Calculated properties

tetragonal HfPt9Zn2 [P4/mmm], gold incorporated on the platinum sublattice (Au(Pt)) (site 3 of 4), 1 in 18 by vdW-DF2 -> substitution energy 0.3 eV
monoclinic Hf4Zr3N7 [C2/m], neutral antisite zirconium on the hafnium sublattice (Zr(Hf)) (site 2 of 2), 42-atom cell by r2SCAN+SOC -> density of states within about 0.4 eV of the Fermi level 0.312 states/eV per atom
Ni4AuIn [F-43m], Sn substituting for Au, 1 in 4 by HSE06 (remark: not the ground state; doubtful) -> density of states within about 0.4 eV of the Fermi level 0.627 states/eV per atom
MoSi3C4 [Pmm2], neutral Mo vacancy, 32-atom cell by r2SCAN+SOC -> density of states within about 0.4 eV of the Fermi level 0.260 states/eV per atom
Zr3TaN2 [Cmcm] by SevenNet-0 (machine-learned potential) -> formation energy -1.1 eV/atom
monoclinic PtPd6Ag2(100) surface [C2/m], 4.1 Å film by TM (remark: doubtful: it includes the strain energy of another functional's geometry) -> surface energy 2.0 J/m2
tetragonal TaNb2Mo13 [P4/mmm] by HSE06 -> calculated band gap 0.0 eV
Cs3K2RbS6 [Imm2] by r2SCAN (remark: doubtful) -> hole mass (harmonic mean over directions) 2.519 m_e
FeCu2Al4 [Fmmm] by r2SCAN -> density of states within about 0.4 eV of the Fermi level 0.466 states/eV per atom
orthorhombic Y2IrNi(010) surface [Amm2], 7.7 Å film by HSE06 (remark: doubtful: it includes the strain energy of another functional's geometry) -> surface energy 1.4 J/m2
tetragonal zinc germanium nitride (ZnGeN2) [I-42d] by MACE-MPA-0 (machine-learned potential) -> lowest optical phonon at the zone centre (negative if imaginary) 159.0 cm⁻¹
rhombohedral Be3ZnTe3S [R3m] by PBEsol -> volume 21 Å³/atom